r²SCAN gives K<sub>2</sub>HgSn [Cmcm] an average electron effective mass of 0.64 m_0.
r²SCAN+rVV10 predicts that K<sub>2</sub>CdBiH [P2<sub>1</sub>/m] has an average electron effective mass of 0.25 m_0.
r²SCAN gives InOF (indium oxyfluoride) [Pbcm] an average electron effective mass of 0.27 m_0.
r²SCAN predicts that La2MnCdAs2O2 [P-4m2] has an average electron effective mass of 0.65 m_0.
r²SCAN+rVV10 gives FrCdCl<sub>3</sub> [Pm-3m] an average electron effective mass of 0.28 m_0.
r²SCAN+rVV10 predicts that C<sub>9</sub>H<sub>7</sub>N<sub>3</sub> [P-1] has an average electron effective mass of 2.10 m_0.
r²SCAN+U gives K<sub>3</sub>CdNi<sub>2</sub>F<sub>9</sub> [P-3m1] an average electron effective mass of 0.62 m_0.
r²SCAN+rVV10 predicts that Hg<sub>3</sub>ZrSe<sub>2</sub>Cl<sub>6</sub> [P2<sub>1</sub>/c] has an average electron effective mass of 1.20 m_0.
r²SCAN+U predicts that Sr<sub>2</sub>LuUO<sub>6</sub> [Fm-3m] has an average electron effective mass of 4.60 m_0.
r²SCAN predicts that SrCuCr2O8 [P-1] has an average electron effective mass of 12.00 m_0.
r²SCAN+rVV10 predicts that RbKUS<sub>4</sub> [Cmcm] has an average electron effective mass of 2.30 m_0.
r²SCAN gives TmMoO<sub>4</sub>Br [P-1] an average electron effective mass of 2.00 m_0.